Mn2FePb3 (Cmmm) was studied in r2SCAN, where its total magnetic moment per atom equals 1.67 μB/atom.
KLiCd3O4 (Cm) was studied in PBEsol, where its calculated smallest direct gap equals 0.712 eV.
Within LDA, CH₄P₂Se (P2₁2₁2) (at 0.5 GPa) is found to have a calculated smallest direct gap of 0.884 eV.
Within r²SCAN-L, NaS₂Ti (P3̄m1) is found to have a DOS within ~0.2 eV of E_F of 0.676 states/eV per atom and a ⟨v_F⟩ of 2.814 10⁵ m/s.
Within PBEsol, MnO₆PbW (P312) (spins parallel) is found to have a total magnetic moment per atom of 0.33 μB/atom.
PbSe₂ (Fm3̄m) was studied in MACE-MPA-0 (machine-learned potential), where its E_form equals 0.08 eV per atom.
Within PBEsol, SrPbTeO6 (P312) is found to have an electron band mass of 0.40 m₀.
Ni₃Sn₄ (C2/m) was studied in LDA, where its DOS within ~0.2 eV of E_F equals 0.433 states/eV per atom.
Cl₃LiNa₂O₃W (R3) was studied in r2SCAN, where its cell volume per atom equals 16.9 Å3/atom.
C₆H₂B₂Cl₂Se₄ (P1̄) (at 2 GPa) was studied in G0W0+BSE, where its binding energy E_b of the lowest-energy direct exciton equals 0.779 eV, its E_X (lowest bright state) equals 3.849 eV and its refractive index n at 589 nm with electron-hole interaction equals 2.086.
GaLiS₂ (I4̄2d) was studied in PBE0-1/3, where its calculated smallest direct gap equals 5.615 eV. In the lab, GaLiS2 (Pna21) shows a band gap of 4.15 eV.
Within EAM (force field), Cu₅W (P6̄2m) (remark: without LO-TO splitting) is found to have a highest phonon wavenumber at q = 0 (without LO–TO splitting) of 255 cm^-1.